DFT results

Calculations on Ge solute at the Σ9(221)[1-10] STGB in fcc Cu (substitutional at a Cu site 3.4 Å from the GB plane, one solute per 0.77 nm²) with DFT-r2SCAN (remark: this method missed its lab check) yield a dopant or impurity segregation energy, bulk Cu substitutional site as zero (negative if trapped) of 0.08 eV.